{"compound": "hexagonal ordered Mg0.5Zn0.5Se", "space_group": "P63mc", "system": "(10-10) surface, t_film = 7.2 Å", "method": "GGA-PBE", "average nearest-neighbor distance [Å]": 2.457, "vertical distance between the film's topmost and bottommost nuclei [Å]": 6.970, "smallest interatomic separation [Å]": 2.349}
{"compound": "Sn2SiGe3", "space_group": "P3m1", "method": "GGA-PBE", "computed ε(lowest unoccupied) − ε(highest occupied) [eV]": 0.000}
{"compound": "tetragonal SnSi2", "space_group": "I41/amd", "method": "GGA-PBEsol", "length of lattice vector a [Å]": 4.092, "unit-cell edge length c [Å]": 17.48, "theoretical density [g/cc]": 3.968, "average nearest-neighbor distance [Å]": 2.459, "minimum pair distance r_min (H atoms omitted) [Å]": 2.403}
{"compound": "CrMnAs2", "system": "(010) film, about 12 Å thick (on the ordered crystal's own axes)", "method": "r2SCAN meta-GGA", "remark": "doubtful", "WF [eV]": 3.96}
{"compound": "monoclinic ordered Ta0.75Nb0.25C", "space_group": "C2/m", "method": "GGA-PBEsol", "average DOS within approximately ±0.2 eV of the Fermi level [states/eV per atom]": 0.334}
{"compound": "monoclinic ordered Cd0.5Zn0.5Cl2", "space_group": "C2/m", "method": "PBE+D3(BJ)", "length of lattice vector a [Å]": 11.88, "cell parameter along the b axis [Å]": 3.695, "unit-cell edge length c [Å]": 6.464, "theoretical density [g/cc]": 3.809, "average nearest-neighbor distance [Å]": 2.512, "lattice parameter β (conventional cell) [°]": 100.9}
{"compound": "KIn2Ga2", "space_group": "I4/mmm", "method": "DFT-LDA", "average DOS within approximately ±0.4 eV of the Fermi level [states/eV per atom]": 0.305}
{"compound": "3R-MoSe2", "space_group": "R3m", "system": "sheet, 4 layers", "method": "HSE06@PBE", "remark": "doubtful: the step to a band edge, which was taken from another method's bands, may not hold here", "ionization energy [eV]": 5.21}
{"compound": "hexagonal Ti3Cr2MoN6", "space_group": "P-6", "method": "PET-OMat-S (machine-learned potential)", "cell volume per atom [Å^3/atom]": 10.0}
{"compound": "TiCrC2", "space_group": "R-3m", "system": "(11-20) surface, 5.9 Å film", "method": "GGA-PBEsol", "remark": "doubtful", "WF [eV]": 4.34}
{"compound": "monoclinic ordered PtS0.25Se1.75", "space_group": "Pm", "system": "ultrathin sheet, number of layers: 1", "method": "r2SCAN+D3(BJ)", "remark": "doubtful", "ionization energy [eV]": 6.08}
{"compound": "PdNi", "space_group": "R-3m", "system": "(11-20) surface, 8.0 Å film", "method": "DFT-LDA", "WF [eV]": 4.83}
{"compound": "rhombohedral Al4C3", "space_group": "R-3m", "method": "SCAN", "remark": "doubtful: it includes the strain energy of another functional's geometry", "heat of formation [eV per atom]": -0.28, "experimental value": "formation enthalpy -209 kJ/mol, or -0.309 eV/atom (298 K)"}
{"compound": "trigonal titanium(IV) oxide (TiO2)", "space_group": "P3121", "system": "(10-11) surface, t_film = 3.9 Å", "method": "r2SCAN+rVV10", "surface energy [J/m^2]": 0.65, "experimental value": "TiO2 (rutile, P42/mnm): mean surface energy 2.2 J/m² (surface enthalpy)"}
{"compound": "trigonal ordered Ga0.75Al0.25N", "space_group": "P3m1", "system": "substitutional magnesium impurity at the aluminum site (MgAl), 1/4 substitution", "method": "rSCAN", "remark": "doubtful: it includes the strain energy of another functional's geometry", "ΔE_sub [eV]": 3.26}
{"compound": "InGaN2", "space_group": "P3m1", "system": "C substituting for N (next to 1 Ga and 3 In), 1 in 18", "method": "GGA-PBE", "length of lattice vector a [Å]": 3.391, "unit-cell edge length c [Å]": 5.587, "doped-site bond distance d_avg, averaged over the 4 nearest neighbours [Å]": 2.093, "relative change in mean atomic volume [%]": 0.490}
{"compound": "monoclinic SnGeSi4N8", "space_group": "Pm", "system": "neutral vacant nitrogen site (VN) (site 1 of 8), 28-atom supercell", "method": "GGA-PBE", "total spin magnetic moment of the cell [μ_B]": 0.995, "highest spin magnetic moment among all atomic sites [μ_B]": 0.346}
{"compound": "WMoSi4", "space_group": "C2/m", "system": "(100) surface, 15.6 Å film", "method": "GGA-PBE", "remark": "doubtful: it includes the strain energy of another functional's geometry", "surface energy [J/m^2]": 2.43}
{"compound": "Sn3GeO4", "space_group": "P21", "system": "sheet, 2 layers", "method": "revTPSS", "remark": "doubtful", "ionization energy [eV]": 4.71}
{"compound": "PdNiZn2", "space_group": "Pmmm", "method": "GGA-PBE", "transverse sound velocity vt of the polycrystalline aggregate [km s⁻¹]": 2.506, "θD from the mean sound velocity [K]": 352.8}
{"compound": "rhombohedral MgPb", "space_group": "R-3m", "system": "(11-20) surface, t_film = 8.9 Å", "method": "DFT-LDA", "WF [eV]": 3.95}
{"compound": "Ga7AsSb6", "space_group": "Cm", "system": "S substituting for Sb (site 3 of 6), 1 in 18", "method": "PET-OMat-S (machine-learned potential)", "ΔE_sub [eV]": -0.31}
{"compound": "rocksalt lead monoselenide", "system": "(001) surface, t_film = 9.3 Å", "method": "r2SCAN meta-GGA", "ionization energy [eV]": 4.63}
{"compound": "body-centered cubic wolfram", "system": "substitutional niobium atom (NbW), 1/32 substitution", "method": "GGA-PBEsol", "length of lattice vector a [Å]": 3.159, "doped-site bond distance d_avg, averaged over the 8 nearest neighbours [Å]": 2.748, "relative change in mean atomic volume [%]": 0.310}